Simulation summary

wurtzite GaN, Fe–vacancy defect pair (FeGa–VN), charge 0, spin 2, about Cs symmetry, nucleus: Ga with 4 N at 1.91 to 1.96 Å, 3.21 Å from the atom with the most spin, mean of 2 alike; hybrid DFT (HSE06) (remark: the isotropic part lacks core polarization); principal ⁶⁹Ga hyperfine value (smallest in size): 3.59 MHz; principal ⁶⁹Ga hyperfine value (middle in size): 4.33 MHz; principal ⁶⁹Ga hyperfine value (largest in size): 6.07 MHz